DFT results

| compound | space group | functional | remark | γ<sub>surf</sub> [J m⁻²] |
|---|---|---|---|---|
| (010)-oriented Ag<sub>4</sub>Hg<sub>3</sub>Sn<sub>2</sub>Se<sub>9</sub> surface | P1, No. 1 | r2SCAN+rVV10 | perhaps lowered by a distortion | 0.4 |
| (21-30)-oriented Pt<sub>2</sub>BiSb surface | P-6m2, No. 187 | r2SCAN+rVV10 | - | 0.9 |